crystal, symmetry, case, theory, remark, result, expt.
cubic InN, -, -, PBEsol0, -, computed lowest direct bandgap 1.031 eV, "band gap = 0.61 eV (zincblende, direct)"
RbK5P2, P3m1, -, HSE06, -, volume per atom 36.1 Å3/atom, -
CoRhSi4, "P4/mmm, No. 123", -, MS-B86bl, doubtful: the cell and its end members may not have kept one structure, enthalpy of mixing ΔH_mix from the Fm-3m end members CoSi2 and RhSi2 -4.717 meV/atom, -
AgIn2, "Fm-3m, No. 225", -, r2SCAN, -, DOS within ~0.2 eV of E_F 0.348 states/eV per atom; mean carrier speed at the Fermi energy 13.04 10⁵ m/s; direction-averaged ω_p 8.139 eV; ⟨ρλ⟩ (orientational average) 10.05 10⁻¹⁶ Ω m², -
MgRh5, "R32, No. 155", (0001)-plane biaxial strain: +2.4%, mBEEF, -, volume per atom 14.2 Å3/atom, -
Ba5AsP7, "Cm, No. 8", -, PET-OMat-S (machine-learned potential), -, Hill shear modulus 17.24 GPa; Hill Young's modulus E_H 44.03 GPa; polycrystalline Poisson's ratio ν (Hill average) 0.277; longitudinal wave velocity of the polycrystalline aggregate 3.720 km s⁻¹; transverse elastic wave velocity in the polycrystal 2.065 km s⁻¹; θ_D from elastic constants 218.2 K, -
KBC, "P6_3/mmc, No. 194", -, PBEsol on HSE06 bands with spin–orbit coupling, -, "directionally averaged electron mobility at 300 K 253.6 cm² V⁻¹ s⁻¹; electron mobility in the ab plane at 300 K 303.1 cm² V⁻¹ s⁻¹; electron mobility (∥ c, 300 K) 154.7 cm² V⁻¹ s⁻¹; hole mobility at 300 K averaged over x, y and z 76.89 cm² V⁻¹ s⁻¹; hole drift mobility μ_p (⊥ c, T = 300 K) 95.44 cm² V⁻¹ s⁻¹; out-of-plane (c-axis) hole mobility at 300 K 39.78 cm² V⁻¹ s⁻¹", -
LiO, "P-62m, No. 189", +3% strain applied along the [1-100] axis, r2SCAN, -, average κ_L at 300 K 6.829 W m⁻¹ K⁻¹; in-plane (⊥ c) lattice thermal conductivity at 300 K 5.785 W m⁻¹ K⁻¹; lattice thermal conductivity parallel to c (300 K) 8.918 W m⁻¹ K⁻¹; direction-averaged lattice contribution to the thermal conductivity at 300 K with every element isotopically pure 6.856 W m⁻¹ K⁻¹, -
L10 TaIr, -, -, PET-OMAD-S (machine-learned potential), -, formation energy per atom -0.60 eV atom⁻¹, -
HfPd6Zn, "P4/mmm, No. 123", (001)-plane biaxial strain: +1.5%, r2SCAN, -, lattice parameter a 4.004 Å; length of lattice vector c 7.634 Å; theoretical density 11.97 g/cm^3; nearest-neighbor distance averaged over all atoms 2.754 Å; distance from hafnium to the closest atom in its first coordination shell 2.790 Å; longest Hf bond length in the first coordination shell 2.831 Å, -
VSn, R-3m, -, vdW-DF3-opt2, -, DOS within ~0.2 eV of E_F 1.304 states/eV per atom; mean carrier speed at the Fermi energy 2.789 10⁵ m/s; relative total energy (P6/mmm phase taken as zero) 368.4 meV/atom, -
cubic perovskite CsMgCl3, -, at p = 1 GPa, BLYP, -, volume per atom 27.5 Å3/atom, -